Calculated properties

monoclinic ordered CoTe0.5Se0.5S (#4), 2 + 2 superlattice / r²SCAN (remark: doubtful: the cells may be in different spin or electronic states, so their differences needn't come from the stated change) / density ρ: 6.455 g/cm3 / mean nearest-neighbour (NN) spacing: 2.317 angstrom / a: 4.867 angstrom / b-axis lattice constant: 5.741 angstrom / unit-cell parameter c: 7.155 angstrom / mean nearest-neighbour (NN) distance of selenium for a coordination number of 4: 2.463 angstrom
tetragonal Ba-Mg-Au-Cd compound BaMg2AuCd (#107) / LDA (remark: doubtful: it includes the strain energy of another functional's geometry) / formation energy per atom: -0.41 eV/atom
hexagonal YSiGe (#191), 1 + 1 superlattice / PET-OMAD-S (machine-learned potential) / atomic volume: 19.8 Å^3/atom
HfMn2As2 (I4/mmm) / r²SCAN / near-Fermi-level density of states (DOS, window half-width ≈ 0.4 eV): 0.767 states/eV per atom
HfGaSn2 (I4/mmm) / r²SCAN / atomic volume: 21.3 Å^3/atom
TlCaSCl, isolated sheet, two layers, parallel, Tl over S / HSE12s (remark: doubtful) / electron affinity χ: 6.21 eV
orthorhombic FeRuSi4 (iron ruthenium silicide) (#51), 2 + 2 superlattice / rMS-RPBEl / near-Fermi-level density of states (DOS, window half-width ≈ 0.4 eV): 0.331 states/eV per atom
monoclinic V-W-Ir compound VWIr4 (#13), 2 + 2 superlattice / r2SCAN+D3(BJ) / formation energy per atom: -0.33 eV/atom